Task: estimate the r²SCAN result for AlB₃Sb₂As₂ in #8.
Answer: E_f 0.2 eV/atom

Task: estimate the TM result for chalcopyrite CdSiSb₂ (remark: doubtful: it includes the strain energy of another functional's geometry).
Answer: E_f 0.1 eV/atom